{"compound": "Ru(0001)-(2×2) with 0.25 ML of O in hcp sites", "system": "N atom (bonded to 2 H and C, and to Ru of the surface) of intact adsorbed MeNH2, at a coverage of 0.99/nm²", "method": "RPBE ΔSCF on r²SCAN+rVV10 geometries", "remark": "not checked against measurements", "core-level N 1s binding-energy shift (relative to N bonded to 2 H and C in gaseous MeNH2, after adding the adsorbate-free surface's work function) [eV]": -0.25}
{"compound": "TiN(001)/monoclinic ZrO₂(010)/TiN(001) capacitor", "system": "N atom (bonded to 5 Ti at 2.05 to 2.15 Å and 1 Al at 2.32 Å; bonded to the added Al; in the electrode's outer plane) at Al on Zr's site (2.4 Å into the monoclinic ZrO2(010) from the electrode's outer plane) in a stack", "method": "PBEsol ΔSCF on r²SCAN geometries", "remark": "atoms' shifts narrowly missed their lab check; one small model of the interface; the stack has a lower, rebuilt form; includes a wider rearrangement of the stack; the stack's own moments are left out", "ΔEB(N 1s) relative to the same atom in the defect-free system [eV]": -0.20, "initial-state part of the defect-induced N 1s BE shift (same atom, with vs. without the defect) [eV]": -0.23, "final-state contribution to the N 1s core-level shift relative to the same atom without the defect [eV]": 0.03}
{"compound": "germanium (100) surface in the 2×1 reconstruction with one hydrogen atom bonded to each dimer atom", "system": "N atom (in C6H18N3Zr; bonded to 2 C and Zr; one of 3 alike) of the adsorbed product of the step Ge-H* + Zr(NMe2)4 → Ge-Zr(NMe2)3* + HNMe2, at a coverage of 0.78/nm²", "method": "r²SCAN ΔSCF on r²SCAN+rVV10 geometries", "remark": "not checked against measurements; the product may have lower forms", "ΔBE(N 1s) relative to N bound to 2 C and Zr in Zr(NMe2)4(g) [eV]": 0.06, "N 1s core-level shift in the initial-state approximation, referenced to N with 2 C and one Zr as bonded neighbors in gaseous Zr[N(CH3)2]4 [eV]": 1.43, "final-state (screening) part of the N 1s shift relative to N bonded to 2 C and Zr in gaseous Zr(NMe2)4 [eV]": -1.37}
{"compound": "Mo(110), with half a layer of O in threefold hollows (2×1)", "system": "N atom (in C8H21N2Si; bonded to 2 C and Si; one of 2 alike) of reacted SiH2(NEt2)2 (split into C8H21N2Si (on O) and H (on Mo)), coverage 0.55 per nm²", "method": "r²SCAN ΔSCF on r²SCAN+rVV10 geometries", "remark": "not checked against measurements; other products may be lower", "core-level N 1s binding-energy shift (relative to N bonded to 2 C and Si in gaseous SiH2(NEt2)2, after adding the adsorbate-free surface's work function) [eV]": -0.34, "initial-state part of the N 1s shift (relative to N bonded to 2 C and Si in gaseous SiH2(NEt2)2, after adding the adsorbate-free surface's work function) [eV]": 1.19, "final-state (screening) part of the N 1s shift (relative to N bonded to 2 C and Si in gaseous SiH2(NEt2)2, after adding the adsorbate-free surface's work function) [eV]": -1.53}
{"compound": "bare W(110)", "system": "N atom (bonded to 2 C and Ti, and to W of the surface; one of 3 alike) of intact adsorbed Ti(NMe2)4, coverage 0.88 per nm²", "method": "r²SCAN ΔSCF on r²SCAN+rVV10 geometries", "remark": "not checked against measurements; at best metastable, as a reacted form is lower", "N 1s BE shift vs. N bonded to 2 C and Ti in Ti(NMe2)4(g) (adsorbate-free surface WF added) [eV]": 0.72, "initial-state part of the N 1s shift (relative to N bonded to 2 C and Ti in gaseous Ti(NMe2)4, after adding the adsorbate-free surface's work function) [eV]": 2.73, "final-state (screening) part of the N 1s shift (relative to N bonded to 2 C and Ti in gaseous Ti(NMe2)4, after adding the adsorbate-free surface's work function) [eV]": -2.01}
{"compound": "Al₂O₃ (amorphous, 7.2 surface OH per nm²)", "system": "N atom (bonded to 2 C and Ta; one of 3 alike) of intact adsorbed Ta(NtBu)(NEt2)3, at a coverage of 0.45/nm²", "method": "PBEsol ΔSCF on r²SCAN+rVV10 geometries", "remark": "not checked against measurements; one small patch, and a learned potential made the glass; the surface is metastable, as it has a lower form; at best metastable, as a reacted form is lower", "ΔBE N 1s (ref. N bonded to 2 C and Ta in gaseous Ta(NtBu)(NEt2)3) [eV]": -0.65}
{"compound": "hydroxylated (010) face of beta-Ga₂O₃ bearing 5.8 terminal and 5.8 bridging OH groups per square nanometer", "system": "N atom (in C9H17N2Zr; bonded to 2 C and Zr) of the adsorbed product of the step O-H* + ZrCp(NMe2)3 → O-Zr(C5H5)(NMe2)2* + HNMe2, at a coverage of 0.73/nm²", "method": "r²SCAN ΔSCF on r²SCAN+rVV10 geometries", "remark": "not checked against measurements; the product may have lower forms", "N 1s core-level shift (CLS) vs. gas-phase CpZr(NMe2)3 N bonded to 2 C and Zr, mean of 3 alike atoms [eV]": -0.34, "initial-state part of the N 1s shift (relative to N bonded to 2 C and Zr in gaseous ZrCp(NMe2)3, a mean over 3 such atoms) [eV]": 0.54, "final-state (screening) part of the N 1s shift (relative to N bonded to 2 C and Zr in gaseous ZrCp(NMe2)3, a mean over 3 such atoms) [eV]": -0.88}
{"compound": "Si3N4 on the polar faces of GaN", "system": "N atom (bonded to 2 Si at 1.73 to 1.77 Å and 1 Ga at 1.92 Å; 2.5 Å from the defect's centre; 1.2 Å into the amorphous Si3N4 from the interface at the Ga face (0001) of GaN) at an N vacancy (charge -1; 3.4 Å into the amorphous Si3N4 from the interface at the Ga face (0001) of GaN) in a stack", "method": "r²SCAN ΔSCF on HSE06 geometries", "remark": "atoms' shifts narrowly missed their lab check; one small model of the interface", "ΔEB(N 1s) relative to the same atom in the defect-free system [eV]": -0.36}
{"compound": "hydroxylated monoclinic ZrO₂ (1̄11) facet with 4.5 μ-OH groups per nm²", "system": "N atom (bonded to 3 H, and to Zr of the surface; donating an H bond to O) of intact adsorbed NH3, at a coverage of 0.75/nm²", "method": "HSE06 ΔSCF on r²SCAN+rVV10 geometries", "remark": "not checked against measurements; a bond of the surface opens", "N 1s binding energy shift relative to N bonded to 3 H in gas-phase NH₃ [eV]": -1.12}
{"compound": "wurtzite GaN", "system": "Zn(Ga)-Si(Ga) pair, charge 0, atom: N with 1 Si at 1.74 Å, 2 Ga at 1.96 to 1.97 Å and 1 Zn at 2.10 Å, 1.7 Å from the defect", "method": "PBEsol ΔSCF on r²SCAN geometries", "remark": "such values missed their lab check", "N 1s XPS chemical shift relative to the defect-free host [eV]": 0.03}
{"compound": "trimethylsilylated α-cristobalite SiO₂(101) (2.4 OSiMe3/nm², 2.4 OH/nm²)", "system": "N atom (in a molecule with no bond to the surface; bonded to 2 C and Si; one of 3 alike) of intact adsorbed SiH(NMe2)3, at a coverage of 0.61/nm²", "method": "PBEsol ΔSCF on r²SCAN+rVV10 geometries", "remark": "not checked against measurements; one of several forms of this termination", "N 1s binding energy shift with respect to N bound to 2 C and one Si in gaseous tris(dimethylamino)silane [eV]": -0.33}
{"compound": "h-BN", "space_group": "P63/mmc", "system": "B on N's site next to B on N's site, at the measured lattice, charge 0, atom: N with 3 B at 1.39 to 1.42 Å, 2.5 Å from the defect", "method": "r²SCAN ΔSCF", "remark": "such values missed their lab check", "N 1s XPS chemical shift relative to the defect-free host [eV]": -0.78, "initial-state component of the nitrogen 1s XPS chemical shift, referenced to the defect-free host [eV]": -0.76, "screening contribution to the N 1s binding-energy shift with respect to the pristine crystal [eV]": -0.02}